First-principles data

Compound; Symmetry; Functional; Result
rhombohedral potassium titanium molybdenum oxide K2TiMo3O12; R-3m; DFT-r2SCAN; "E_hull 82 meV atom⁻¹; cohesive energy 5.50 eV atom⁻¹; calculated density 3.77 g/cc"
trigonal cesium rubidium hafnium chloride CsRbHfCl6; P-31c; r²SCAN+rVV10; "average Bader charge of Cs 0.89 e; average Bader charge of Rb 0.89 e; average Bader charge of Hf 2.52 e; average Bader charge of Cl -0.72 e"